formula, method, remark, result
K(110) deposited on TaN-ended TaN(10−11) (tungsten carbide type), r2SCAN+rVV10, -, reversible work per unit area to separate the interface into two free surfaces 0.94 J m-2; adhesion work (no more than twice the surface energy of the metal) 0.26 J m-2; θ_c 0 degrees; interface spacing 2.58 Å
Pm-3m Ni3Ge(110) on P-3m1 CaZn2P2(0001), r2SCAN+rVV10, this method failed a lab check: work of separation, work per unit area to separate the interface into two free surfaces 3.09 J m-2
SrMg2Bi2(10-11)/hexagonal BN(0001) stack, r2SCAN+rVV10, -, work per unit area to separate the interface into two free surfaces 0.28 J m-2; minimum interfacial distance 3.37 Å; dipole-induced potential shift at the interface 0.39 eV
Re(0001) deposited on WSi-ended W5Si3-type W5Si3(110), r2SCAN+rVV10, -, reversible work per unit area to separate the interface into two free surfaces 5.15 J m-2; adhesion work (no more than twice the surface energy of the metal) 5.15 J m-2; θ_c 53 degrees; interface spacing 2.01 Å
V2MoO8(010)/InSe(0001) [P6_3/mmc] stack, r2SCAN+rVV10, -, work per unit area to separate the interface into two free surfaces 0.31 J m-2; minimum interfacial distance 3.24 Å; dipole-induced potential shift at the interface 0.50 eV
HfN(100)/TaNi3(010) stack, r2SCAN+rVV10, -, work per unit area to separate the interface into two free surfaces 3.49 J m-2; minimum interfacial distance 1.94 Å; work function of HfN minus that of TaNi3 -2.54 eV
Cu2SiSe3(010)/RbLaO2(10-14) stack, r2SCAN+rVV10, -, work per unit area to separate the interface into two free surfaces 0.93 J m-2; minimum interfacial distance 1.61 Å; dipole-induced potential shift at the interface 2.54 eV
hexagonal Co(0001)/Mg2Sn(111) stack, r2SCAN+rVV10, this method failed a lab check: work of separation, work per unit area to separate the interface into two free surfaces 1.85 J m-2
Ba2MgWO6(100)/CaHBr(001) stack, r2SCAN+rVV10, -, work per unit area to separate the interface into two free surfaces 0.42 J m-2; minimum interfacial distance 2.87 Å; dipole-induced potential shift at the interface 0.75 eV
CuTe(001)/zinc-blende BN(110) stack, r2SCAN+rVV10, this method failed a lab check: work of separation, work per unit area to separate the interface into two free surfaces 0.31 J m-2
Cu(001) deposited on scheelite-type SrMoO4(112), r2SCAN+rVV10, this method failed a lab check: a work of adhesion's change between two substrates, reversible work per unit area to separate the interface into two free surfaces 0.84 J m-2; adhesion work (no more than twice the surface energy of the metal) 0.84 J m-2; θ_c 126 degrees
I4/mcm TiSb2(101) on F-43m InSb(110), r2SCAN+rVV10, this method failed a lab check: work of separation, work per unit area to separate the interface into two free surfaces 0.88 J m-2
Ag(111) deposited on rutile-type OsO2(110), r2SCAN+rVV10, -, reversible work per unit area to separate the interface into two free surfaces 1.42 J m-2; adhesion work (no more than twice the surface energy of the metal) 1.42 J m-2; θ_c 81 degrees; interface spacing 1.76 Å
Ag(001) deposited on rock salt-type KBr(110), r2SCAN+rVV10, this method failed a lab check: a work of adhesion's change between two substrates, reversible work per unit area to separate the interface into two free surfaces 0.43 J m-2; adhesion work (no more than twice the surface energy of the metal) 0.43 J m-2; θ_c 132 degrees
Pnma SnSe(100) on I-42m Cu2ZnSiTe4(103), r2SCAN+rVV10, -, work per unit area to separate the interface into two free surfaces 0.40 J m-2; minimum interfacial distance 2.46 Å; dipole-induced potential shift at the interface -0.36 eV
HfSi2(001)/InGaZnO4(11-20) stack, r2SCAN+rVV10, this method failed a lab check: work of separation, work per unit area to separate the interface into two free surfaces 1.47 J m-2
YZn(111)/Cu(111) stack, r2SCAN+rVV10, -, work per unit area to separate the interface into two free surfaces 2.90 J m-2; minimum interfacial distance 2.44 Å; work function of YZn minus that of Cu -1.16 eV
MgAs4(100)/AlSb(110) stack, r2SCAN+rVV10, -, work per unit area to separate the interface into two free surfaces 0.48 J m-2; minimum interfacial distance 2.47 Å; dipole-induced potential shift at the interface -0.22 eV
Ba4Sb2O(001)/ZnO(10-10) stack, r2SCAN+rVV10, -, work per unit area to separate the interface into two free surfaces 1.54 J m-2; minimum interfacial distance 2.44 Å; dipole-induced potential shift at the interface -1.31 eV
Tl(0001) deposited on ilmenite-type MgTiO3(10−14), r2SCAN+rVV10, this method failed a lab check: a work of adhesion's change between two substrates, reversible work per unit area to separate the interface into two free surfaces 0.47 J m-2; adhesion work (no more than twice the surface energy of the metal) 0.47 J m-2; θ_c 90 degrees
I4/mcm CuAl2(101) on P4/mbm V3B2(100), r2SCAN+rVV10, -, work per unit area to separate the interface into two free surfaces 4.07 J m-2; minimum interfacial distance 2.14 Å; work function of CuAl2 minus that of V3B2 1.08 eV
SrIn2O4(001)/Cs2HgO2(001) stack, r2SCAN+rVV10, -, work per unit area to separate the interface into two free surfaces 0.59 J m-2; minimum interfacial distance 2.44 Å; dipole-induced potential shift at the interface 2.62 eV
Sr3SiO(100)/cubic ZrO2(110) stack, r2SCAN+rVV10, -, work per unit area to separate the interface into two free surfaces 1.11 J m-2; minimum interfacial distance 2.38 Å; dipole-induced potential shift at the interface -0.44 eV
AlInAs2(001) [zincblende (100)]/Li3PO4(101) stack, r2SCAN+rVV10, -, work per unit area to separate the interface into two free surfaces 0.77 J m-2; minimum interfacial distance 2.20 Å; dipole-induced potential shift at the interface 1.06 eV